Simulation summary

Formula & Space group & Case & Method & Remark & Result \\
\hline
surface step CH$_3$OH* + Cl* → CH$_3$O* + HCl* on an Mo(110) slab carrying 5.3 preadsorbed Cl atoms per nm² & - & 1.12 nm² cell & rev-vdW-DF2 & the layer rearranges into a higher form than its reference, and a lower one may exist & O-H bond length in the transition state (breaking bond) 1.62 angstrom; transition-state H–Cl distance for the bond being formed 1.36 angstrom; ν$_{imag}$ of the transition state (magnitude, slab frozen) 23 cm-1; transition-state net Bader charge of the adsorbate -0.63 e; ΔZPE‡ (forward) -0.15 eV \\
clean rutile GeO$_2$(110) & - & ordered monolayer of the carboxylic acid C5H10O2 (R-COOH → RCOO* + H*, R = butyl, H* on a surface anion), 4.2 molecules per nm², 3 per cell & r²SCAN+rVV10 on rev-vdW-DF2 geometries & this kind of calculation missed its lab check; sensitive to the slab's thickness; such changes were mostly too negative; protons moved, so the layer isn't quite the equation's product & WF shift vs. uncoated substrate (flat-band vacuum-level step) -2.60 eV \\
non-crystalline Al$_2$O$_3$ layer over a non-crystalline InGaZn$_4$O$_7$ underlayer & - & N on O's site with added H (charge +3; spin moment 1 μB; 5.8 Å into the amorphous InGaZn4O7 from the interface; nearest its centre are H at 1.7 Å, N at 1.7 Å and In at 1.7 Å) in a stack & PBEsol on HSE06 geometries & atoms' shifts narrowly missed their lab check; one small model of the interface; includes a wider rearrangement of the stack; atoms move off their sites & initial-state Zn 2p XPS shift produced by the defect at a single atomic site 2.8 Å from its center 0.56 eV; initial-state In 3d XPS shift produced by the defect at a single atomic site 2.8 Å from its center 0.10 eV; initial-state O 1s XPS shift produced by the defect at a single atomic site 2.9 Å from its center 0.77 eV; initial-state Zn 2p XPS shift produced by the defect at a single atomic site 3.2 Å from its center 0.36 eV; initial-state O 1s XPS shift produced by the defect at a single atomic site 3.3 Å from its center 0.40 eV; initial-state Ga 2p XPS shift produced by the defect at a single atomic site 3.3 Å from its center 0.50 eV \\
amorphous SnO2 & - & reaction Sn-O + H2O → Sn-OH + H-O of one molecule with one Sn-O bond, at one 2.05 Å bond picked as typical, with the attacked Sn bonded to 6 O, and the leaving O to 3 Sn at angles of 102° and 130° to the bond, in the product & r²SCAN+rVV10 & a learned potential made the glass; other bonds change too; the attacked bond doesn't fully break & d(Sn–O) between the attacked and leaving atoms 2.28 angstrom; separation between the Sn under attack and the incoming molecule's O 2.27 angstrom; r(O_mol···H_transferred) 2.18 angstrom; distance between the leaving-group oxygen and the transferring hydrogen 1.00 angstrom \\
additional Br atom in a-Ru$_{50}$Ta$_{50}$ & - & in one cell, at the highest saddle of the easiest endless path, with nearby atoms Ru 2.33, Ta 2.39, Ta 2.50, Ru 2.61, Ru 2.71, Ta 2.74, Ta 2.77, Ta 2.85 Å away, without zero-point energy & RPBE on rescaled r²SCAN geometries & not checked against measurements; a most stable site has a host atom moved to another place, and a lower one may have been missed; the chain of hops may not join up in DFT; for H in metallic glasses such barriers are mostly above the measured ones; a learned potential made the glass & activation energy for diffusion 2.40 eV \\
ordered Hf$_{0.5}$Zr$_{0.5}$O$_2$ & #7 & Ti-La pair (Ti$_{Hf}$–La$_{Hf}$), polar orthorhombic phase, Hf and Zr in alternate (001) planes, charge 0, spin 1/2, about C1 symmetry, nucleus: Zr with 7 O at 2.03 to 2.29 Å, 2.26 Å from the atom with the most spin & hybrid DFT (HSE06) & not checked against measurements; a lower, rearranged state exists & quadrupole interaction constant eQV_zz/h for zirconium-91 -32.8 MHz; asymmetry parameter η 0.47 \\
Ru substituting for Sc at the coincidence interface of Al3Sc(111) with Ti-terminated TiN(111) & - & one solute atom per 0.87 nm², matched at 1:4 surface cells, rotated by 0°, TiN strained by -3.4% and -3.4% & DFT (PBEsol) & the same calculation in r2SCAN missed its lab check; an idealized interface, with no sites tried inside the TiN; the conductor would break within itself first & change in ideal work of separation per segregant atom, Rice-Wang thermodynamic model, segregant on the Al$_3$Sc fracture surface (negative if embrittling) 0.13 eV \\
H-terminated Si(100)-(2×1) with one H per dimer atom & - & reaction Si-H* + W(NtBu)2(NMe2)2 → Si-NMe2* + WH(NtBu)2(NMe2) (ligand's swap with surface hydrogen), 1.18 nm² cell & RPBE//r²SCAN+rVV10 & not checked against measurements & pre-reaction adsorption energy (negative = energetically favorable) 0.64 eV; reaction energy from separated reactants to separated products 0.36 eV; ΔE$_{rxn}$ from separated reactants to products still adsorbed on the surface 1.76 eV; desorption energy of the gas-phase product -1.40 eV \\
first transition state in the aqueous cleavage of the Si-Si bond of SiH(OSiH3)2-SiH3 (a cluster model of silicon's native oxide) by NH2O⁻ & - & 3 further explicit waters, etchant at 1 mol/L, associative path; at this point: Si-O forms and H transfer & ωB97M-V/SMD//B3LYP-D4 & - & bond order (Wiberg) of the Si–Si linkage to the departing fragment 0.92; IAO charge on the central Si atom 1.18 e; IAO partial charge of the leaving silicon atom 0.32 e; Si-O WBO (bond being formed) 0.21 \\
reaction Ti(CH3CH(CH3)O)2* → Ti(CH3CH(CH3)O)(CH3C(CH3)O)* + H* on Si/Ti-terminated C54-TiSi2(131) (axes a < b < c) & - & - & r²SCAN+rVV10//rev-vdW-DF2 & this method puts whole depositions too far uphill & reaction energy for separately adsorbed reactants and products 0.45 eV \\
reaction Cu(P(CH3)3)(acac)* → Cu(CH3C(O)CHC(CH2)O)(P(CH3)3)* + H* on Al-terminated θ-CuAl2(001) precovered with 15.9 Al per nm² & - & 1.83 nm² cell, acac: acetylacetonate & rev-vdW-DF2 & this method missed its lab check on clean surfaces' barriers; an adsorbed state may be short-lived; the surface itself rearranges & intrinsic activation energy of the surface step, from the adsorbed reactant 1.18 eV \\
intermediate of the SiH$_2$(GeH$_3$)-GeH$_3$ + HF reaction (SiGe cluster model, Si–Ge cleavage, in water) & - & 1 further explicit water, etchant at 1 mol/L, associative path; at this point: adduct & B3LYP-D4/C-PCM & - & Si–Ge(leaving group) distance 2.669 angstrom; internuclear separation R(Si–F) of the new bond 1.744 angstrom; ∠(new ligand–central atom–leaving group) 176 deg \\
amorphous indium zinc oxide with an atomic In:Zn ratio of 5:1 & - & In atom (bonded to 6 O; 2.83 Å from the defect) at interstitial H (charge -1; as a hydroxyl; nearest metals In at 2.6 Å, In at 2.8 Å, In at 2.8 Å, In at 2.8 Å and In at 2.8 Å) & HSE06 on r²SCAN geometries & such values missed their lab check, which had only other elements; a learned potential made the glass; it may ionize in a larger cell; metals trap two of the electrons, and in HSE06 such forms are almost never as stable as charge +1; includes a lasting rearrangement of the glass & QCC C_Q for In-115 -89 MHz \\
amorphous SiOₓ (x = 1.75) containing one interstitial Mg atom & - & charge +2, Fermi level at mid-gap, mean over cells' lowest sites & DD-PBE0 on r²SCAN geometries & not checked against measurements; the glass is a bond-switching model & formation energy with μ_Mg set to the energy of an isolated Mg atom -0.59 eV \\
alpha-gallium mononitride & - & F-Sc pair (F$_{i}$–Sc$_{Ga}$), net spin 1 μB at charge 0 and 0 μB at charge -1 & DD-r²SCAN + one-dimensional multiphonon theory with HSE06 coupling & one charge is never the lowest (negative U); from an extrapolated curve; other routes probably dominate; such values missed their lab check badly, and real capture can be far faster & direct multiphonon-emission cross section for valence-band hole capture at 300 K, q = -1 1.1e-15 cm² \\
the reactant complex of the gas-phase oxidative addition NbCp(CO)3 + HI → NbHCpI(CO)3 & - & singlet & PW6B95-D3(BJ)//ωB97X-D3(BJ) & not checked against measurements & H$_{rel}$ (298 K, separated reactants as zero) -79.4 kJ/mol \\